Calculated properties

rev-vdW-DF2 run on SnGeSe4 (P2/m), As substituting for Se (next to 2 Ge and 1 Sn), 1 in 16 finished: near-Fermi-level density of states (DOS, window half-width ≈ 0.4 eV) = 0.322 states/eV per atom
DFT (r2SCAN) run on HfZrSe4 (R-3m) finished: near-Fermi-level density of states (DOS, window half-width ≈ 0.4 eV) = 0.241 states/eV per atom
DFT (r2SCAN) run on NbSiC2 (P3m1), N substituting for C (site 1 of 6), 5.56% N finished: near-Fermi-level density of states (DOS, window half-width ≈ 0.4 eV) = 0.348 states/eV per atom
DFT (PBE) run on cubic Laves phase CaPd2 finished: near-Fermi-level density of states (DOS, window half-width ≈ 0.4 eV) = 0.516 states/eV per atom
DFT (LDA) run on HfZr2AlC4 (#47), Nb replacing Zr, 25% Nb finished: near-Fermi-level density of states (DOS, window half-width ≈ 0.4 eV) = 0.292 states/eV per atom
WC run on NbMo2TiN4 (#10) finished: near-Fermi-level density of states (DOS, window half-width ≈ 0.4 eV) = 0.334 states/eV per atom
DFT (r2SCAN) run on Pt2Al3 (P-3m1), neutral Al vacancy (11-fold site), under -0.8% of biaxial strain in the (0001) plane, 30-atom cell finished: near-Fermi-level density of states (DOS, window half-width ≈ 0.4 eV) = 0.242 states/eV per atom
rev-vdW-DF2 run on Sn2Si3C4Ge (#8), B replacing C (site 3 of 4), 1 in 12 finished: near-Fermi-level density of states (DOS, window half-width ≈ 0.4 eV) = 0.059 states/eV per atom
DFT (PBE) run on dipalladium silicide (#157), Ge replacing Si (site 2 of 2), 1 in 9 finished: near-Fermi-level density of states (DOS, window half-width ≈ 0.4 eV) = 0.223 states/eV per atom
revPBE run on Hf3ZnN (#63), neutral vacancy on the Hf sublattice (14-fold site), 30-atom cell finished: near-Fermi-level density of states (DOS, window half-width ≈ 0.4 eV) = 0.615 states/eV per atom
WC run on WTiSiGe (#25), neutral Ge on the W site, 32-atom cell finished: near-Fermi-level density of states (DOS, window half-width ≈ 0.4 eV) = 0.474 states/eV per atom
LAK run on wolfram (#229) finished: near-Fermi-level density of states (DOS, window half-width ≈ 0.4 eV) = 0.395 states/eV per atom, Hill-averaged shear modulus GH = 151.7 GPa, isotropic Young's modulus in the Voigt–Reuss–Hill (VRH) scheme = 390.8 GPa, elastic modulus C11 = 538.0 GPa, elastic modulus C12 = 192.0 GPa, elastic modulus C44 = 138.9 GPa [observed: shear modulus = 160.6 GPa (293 K), Young's modulus = 410 GPa (bcc, 293 K), C11 = 501 GPa (cubic, single crystal, 293 K), C12 = 198 GPa (bcc, single crystal, 298 K), C44 = 151 GPa (bcc, single crystal, 298 K)]
DFT (r2SCAN) run on HfNb2TiSi4 (R3m), neutral Nb vacancy (site 1 of 2), 32-atom cell finished: near-Fermi-level density of states (DOS, window half-width ≈ 0.4 eV) = 0.470 states/eV per atom
DFT (PBE) run on Ta3NbC3 (R3m) finished: near-Fermi-level density of states (DOS, window half-width ≈ 0.4 eV) = 0.321 states/eV per atom
DFT (PBEsol) run on Ag3Al4 (#139), Cd replacing Al (next to 4 Ag and 8 Al), 1 in 20 finished: near-Fermi-level density of states (DOS, window half-width ≈ 0.4 eV) = 0.308 states/eV per atom
DFT (PBEsol) run on SrCu2Sb2 (P4/nmm), neutral Sb vacancy (5-fold site), 30-atom cell finished: near-Fermi-level density of states (DOS, window half-width ≈ 0.4 eV) = 0.288 states/eV per atom
DFT (r2SCAN) run on delta-molybdenum mononitride (#186) finished: near-Fermi-level density of states (DOS, window half-width ≈ 0.4 eV) = 0.382 states/eV per atom
DFT (r2SCAN) run on InGaSb2 (#8), Pb replacing Ga (6-fold site), 1 in 8 finished: near-Fermi-level density of states (DOS, window half-width ≈ 0.4 eV) = 0.382 states/eV per atom
DFT (r2SCAN) run on Te3Se (Im-3m) finished: near-Fermi-level density of states (DOS, window half-width ≈ 0.4 eV) = 0.568 states/eV per atom
AM05 run on BaMg2Zn2Si3 (#115) finished: near-Fermi-level density of states (DOS, window half-width ≈ 0.4 eV) = 0.174 states/eV per atom
DFT (PBE) run on MoTaS4 (#187), neutral native Ta interstitial, 24-atom cell (remark: doubtful: the average over energy may be far from the value at the Fermi level itself, and can even change the other way) finished: near-Fermi-level density of states (DOS, window half-width ≈ 0.4 eV) = 0.280 states/eV per atom
DFT (PBEsol) run on Ti2InC (P63/mmc), neutral C interstitial, 32-atom cell finished: near-Fermi-level density of states (DOS, window half-width ≈ 0.4 eV) = 0.439 states/eV per atom
DFT (PBE) run on Si2CGe (#156), P replacing C (site 3 of 4), 1 in 12 finished: near-Fermi-level density of states (DOS, window half-width ≈ 0.4 eV) = 0.194 states/eV per atom
DFT (PBE) run on hcp copper (#194), Au on a lattice site, 1 in 36 finished: near-Fermi-level density of states (DOS, window half-width ≈ 0.4 eV) = 0.285 states/eV per atom
PBE+D3(BJ) run on NbWS2Se2 (#187) (remark: doubtful) finished: near-Fermi-level density of states (DOS, window half-width ≈ 0.4 eV) = 0.391 states/eV per atom
LAK run on GeBiSbTe4 (#12) finished: near-Fermi-level density of states (DOS, window half-width ≈ 0.4 eV) = 0.403 states/eV per atom
DFT (r2SCAN) run on HfZrTi2N4 (C2/m), neutral Zr vacancy, 32-atom cell finished: near-Fermi-level density of states (DOS, window half-width ≈ 0.4 eV) = 0.313 states/eV per atom
optB86b-vdW run on cubic Ti3Sb, Cd replacing Sb, 25% Cd (remark: doubtful: the average over energy may be far from the value at the Fermi level itself, and can even change the other way) finished: near-Fermi-level density of states (DOS, window half-width ≈ 0.4 eV) = 1.414 states/eV per atom
rVV10 run on rock-salt hafnium(III) nitride, neutral vacancy on the Hf sublattice, 32-atom cell finished: near-Fermi-level density of states (DOS, window half-width ≈ 0.4 eV) = 0.283 states/eV per atom
PBE+D3(BJ) run on Sb2STe2 (#12), Bi replacing Te (2-fold site), 8.33% Bi (remark: doubtful: it relaxed to a cell whose proportions differ from the given one's by over 8%) finished: near-Fermi-level density of states (DOS, window half-width ≈ 0.4 eV) = 0.175 states/eV per atom
DFT (PBEsol) run on W3Mo5N8 (#156), O replacing N (site 5 of 8), 12.5% O finished: near-Fermi-level density of states (DOS, window half-width ≈ 0.4 eV) = 0.463 states/eV per atom
r2SCAN+SOC run on BaPtSi3 (#107) finished: near-Fermi-level density of states (DOS, window half-width ≈ 0.4 eV) = 0.312 states/eV per atom